{"formula": "dissociation of adsorbed MoO2Br2 into adsorbed MoOBr2 and O on O-precovered Mo(110) (10.7 O atoms per nm²)", "case": "1.12 nm² of surface per periodic cell", "xc": "optB88-vdW//rev-vdW-DF2", "remark": "the same calculation in rev-vdW-DF2 missed its lab check on clean surfaces' barriers; the layer has a lower arrangement that the search missed; the saddle has no imaginary mode on a rigid slab; the layer rearranges into a higher form than its reference, and a lower one may exist; an earlier saddle may be higher", "energy of the transition state relative to the gas-phase reactant [eV]": -2.22, "energy of the transition state less that on the clean surface, both relative to the gas [eV]": 2.81}
{"formula": "reaction RuCp2* → Ru(Cp)* + (Cp)* on Ru(10-11)", "xc": "RPBE//rev-vdW-DF2", "remark": "the saddle is mainly another motion than the bond's breaking", "energy of the transition state relative to the gas-phase reactant [eV]": 1.51}